Calculations on Sn3Te2Se (Immm, orthorhombic) with r2SCAN+rVV10 yield a compression modulus of 49 GPa. With r2SCAN+rVV10, we obtain for TiTa2S6 (C2/m, monoclinic) a compression modulus of 46 GPa. With r2SCAN+U, we obtain for Cu3Fe2(SeO3)6 (P2_1/c, monoclinic) a compression modulus of 57 GPa. Calculations on Mo3PtN (Pm-3m) with DFT (r2SCAN) yield a compression modulus of 302 GPa. With DFT (r2SCAN), we obtain for Rh3Pt5 (I-4m2, tetragonal) a compression modulus of 236 GPa. Calculations on HgZnSn2Sb4 (I-4, tetragonal) with r2SCAN+rVV10 yield a compression modulus of 48 GPa. Calculations on GdFeB4 (Pbam) with DFT (r2SCAN) yield a compression modulus of 192 GPa. Calculations on Ta6MnSn2 (P-62m) with DFT (r2SCAN) yield a compression modulus of 182 GPa. Calculations on CrSbS4 (C2/m, monoclinic) with r2SCAN+rVV10 yield a compression modulus of 39 GPa. With DFT (r2SCAN), we obtain for double perovskite Sr2InNbO6 (P2_1/c, monoclinic) a compression modulus of 159 GPa. With DFT (r2SCAN), we obtain for Cu2HfTe2Se (C2/m) a compression modulus of 44 GPa. Calculations on TiRhAu2 (P4/nmm) with DFT (r2SCAN) yield a compression modulus of 176 GPa.